Computed values

rhombohedral Ti3Hf3N4 (R32)
functional: LDA
remark: doubtful: it includes the strain energy of another functional's geometry
formation energy per atom: -1.7 eV/atom

β-NaFeO2-type ZnGeN2
functional: AM05
formation energy per atom: -0.3 eV/atom

hexagonal NbSTe (P63mc)
functional: PBEsol
remark: doubtful: it includes the strain energy of another functional's geometry
formation energy per atom: -0.8 eV/atom

monoclinic PbNiCoS4 (Cm)
functional: MACE-MPA-0 (machine-learned potential)
formation energy per atom: -0.2 eV/atom

IrNi3Si8 (P4/mmm)
functional: PBE
formation energy per atom: -0.4 eV/atom

trigonal ZnBeO2 (P3m1)
functional: optB88-vdW
formation energy per atom: -2.2 eV/atom

rhombohedral Co2Cu2Ag (R3m)
functional: LDA
remark: doubtful: it includes the strain energy of another functional's geometry
formation energy per atom: 0.3 eV/atom

orthorhombic ZnTe2O5 (Pbcn)
functional: PBE
remark: doubtful: it includes the strain energy of another functional's geometry
formation energy per atom: -1.1 eV/atom

HfZrNb2O8 (Pm)
functional: PBE
formation energy per atom: -2.9 eV/atom

monoclinic Ge8S3Se5 (P2/m)
functional: LDA
formation energy per atom: -0.3 eV/atom

cubic NiIrSi (F-43m)
functional: PBEsol
formation energy per atom: 0.0 eV/atom

rhombohedral NbVCN (R3m)
functional: PET-OMAD-S (machine-learned potential)
formation energy per atom: -0.9 eV/atom

tetragonal MnTiCa2O6 (P4/mmm)
functional: PBEsol
remark: not the ground state
formation energy per atom: -2.8 eV/atom

trigonal GaAlN2 (P3m1)
functional: SevenNet-0 (machine-learned potential)
formation energy per atom: -1.0 eV/atom

LaYAlGaO6 (R3)
functional: r2SCAN
remark: doubtful: it includes the strain energy of another functional's geometry
formation energy per atom: -3.3 eV/atom

orthorhombic Pb2ZrBaO7 (Imma)
functional: SevenNet-l3i5 (machine-learned potential)
formation energy per atom: -1.8 eV/atom